DFT results

Task: estimate the DFT (r2SCAN) result for a Ga atom (neighbours O at 1.79, 1.86, 1.91 and 1.93 Å; nearest metal Zn at 2.88 Å; 3.27 Å from the defect) at interstitial H (charge 0; as H on metal; nearest metals Zn at 1.7 Å, Zn at 2.0 Å, In at 3.1 Å, Ga at 3.1 Å and Zn at 3.3 Å) in amorphous phase of In-Ga-Zn-O with 2:1:2 cation stoichiometry (remark: a learned potential made the glass; the structure isn't a minimum in HSE06; this form is never the stable one in HSE06).
Answer: l = 0 component of the spin population in the atom's PAW augmentation sphere -0.002 electrons, on-site p spin magnetisation within the PAW radius -0.002 electrons and l = 2 spin population in the atom's PAW augmentation sphere 0.001 electrons

Task: estimate the HSE06 on r2SCAN geometries result for a Ga atom (neighbours O at 1.86, 1.87, 1.91 and 2.11 Å; nearest metal Ga at 2.65 Å; 4.86 Å from the defect) at an O vacancy holding one H (charge 0; as H on metal; the missing O was bonded to 2 Ga and 2 Zn; nearest metals Zn at 1.7 Å, Ga at 2.1 Å, Zn at 2.4 Å, Ga at 2.5 Å and Ga at 3.5 Å) in amorphous Ga-Zn-O with Ga:Zn = 2:1 (remark: a learned potential made the glass; this form is never the stable one in HSE06).
Answer: l = 0 component of the spin population in the atom's PAW augmentation sphere 0.044 electrons, on-site p spin magnetisation within the PAW radius 0.032 electrons and l = 2 spin population in the atom's PAW augmentation sphere 0.016 electrons

Task: estimate the LAK on r2SCAN geometries result for a Zn atom (neighbours O at 1.91, 1.97 and 2.00 Å; H at 1.64 Å; nearest metal Zn at 2.72 Å; 1.64 Å from the defect) at an O vacancy holding one H (charge 0; as H on metal; the missing O was bonded to 1 In and 3 Zn; nearest metals Zn at 2.0 Å, Zn at 2.2 Å, Zn at 2.3 Å, In at 2.4 Å and Zn at 2.7 Å) in amorphous In-Zn-O with In:Zn = 1:2 (remark: a learned potential made the glass; it may ionize in a larger cell; this form is never the stable one in HSE06).
Answer: l = 0 component of the spin population in the atom's PAW augmentation sphere 0.003 electrons, on-site p spin magnetisation within the PAW radius 0.005 electrons and l = 2 spin population in the atom's PAW augmentation sphere 0.002 electrons

Q: What does DFT (r2SCAN) give for a Ga atom (neighbours O at 1.79, 1.86, 1.86 and 1.89 Å; nearest metal Ga at 3.10 Å; 3.91 Å from the defect) at an O vacancy (charge +1; the missing O was bonded to 3 Ga; nearest metals Ga at 1.6 Å, Ga at 1.9 Å, Ga at 2.2 Å, In at 3.2 Å and Ga at 3.7 Å) in amorphous In-Ga-O with In:Ga = 1:2 (remark: a learned potential made the glass; this form is never the stable one in HSE06)?
A: The l = 0 component of the spin population in the atom's PAW augmentation sphere is 0.004 electrons, the on-site p spin magnetisation within the PAW radius is 0.004 electrons and the l = 2 spin population in the atom's PAW augmentation sphere is 0.001 electrons.

Q: What does HSE06 on r2SCAN geometries give for an In atom (neighbours O at 2.11, 2.13, 2.14, 2.15 and 2.16 Å; nearest metal Zn at 3.03 Å; 3.25 Å from the defect) at an O vacancy (charge +1; the missing O was bonded to 1 In, 1 Ga and 1 Zn; nearest metals Ga at 1.7 Å, In at 2.0 Å, Zn at 2.3 Å, In at 3.2 Å and Zn at 3.4 Å) in amorphous phase of In-Ga-Zn-O with 4:2:3 cation stoichiometry (remark: a learned potential made the glass; this form is never the stable one in HSE06)?
A: The l = 0 component of the spin population in the atom's PAW augmentation sphere is -0.001 electrons, the on-site p spin magnetisation within the PAW radius is -0.001 electrons and the l = 2 spin population in the atom's PAW augmentation sphere is 0.000 electrons.

Task: estimate the LAK on r2SCAN geometries result for a Ga atom (neighbours O at 1.78, 1.80 and 1.86 Å; nearest metal Zn at 2.88 Å; 1.83 Å from the defect) at an O vacancy (charge +1; the missing O was bonded to 1 Ga and 3 Zn; nearest metals Ga at 1.8 Å, Zn at 1.9 Å, Zn at 2.1 Å, Zn at 2.6 Å and Ga at 3.1 Å) in amorphous phase of In-Ga-Zn-O with 1:3:6 cation stoichiometry (remark: a learned potential made the glass; this form is never the stable one in HSE06).
Answer: l = 0 component of the spin population in the atom's PAW augmentation sphere 0.029 electrons, on-site p spin magnetisation within the PAW radius 0.050 electrons and l = 2 spin population in the atom's PAW augmentation sphere 0.021 electrons

Task: estimate the DFT (r2SCAN) result for an H atom (neighbours Zn at 1.68 Å (which has 3 O), Zn at 1.83 Å (4 O); nearest O at 2.45 and 2.61 Å) at interstitial H (charge 0; as H on metal; nearest metals Zn at 1.7 Å, Zn at 1.8 Å, Zn at 3.0 Å, Zn at 3.1 Å and Zn at 3.3 Å) in amorphous Ga-Zn oxide (Ga:Zn = 1:5) (remark: a learned potential made the glass; this form is never the stable one in HSE06).
Answer: l = 0 component of the spin population in the atom's PAW augmentation sphere 0.125 electrons

Q: What does HSE06 on r2SCAN geometries give for an In atom (neighbours O at 2.10, 2.16, 2.22, 2.23, 2.24 and 2.27 Å; nearest metal Zn at 3.10 Å; 5.0 Å from the defect) at an O vacancy (charge +1; the missing O was bonded to 2 In, 1 Ga and 1 Zn; nearest metals Ga at 1.9 Å, Zn at 2.0 Å, In at 2.2 Å, In at 2.3 Å and Ga at 3.7 Å) in amorphous InGaZnO₄ quenched at 270 K/ps (remark: a learned potential made the glass; it may ionize in a larger cell; this form is never the stable one in HSE06)?
A: The l = 0 component of the spin population in the atom's PAW augmentation sphere is 0.009 electrons, the on-site p spin magnetisation within the PAW radius is 0.003 electrons and the l = 2 spin population in the atom's PAW augmentation sphere is 0.001 electrons.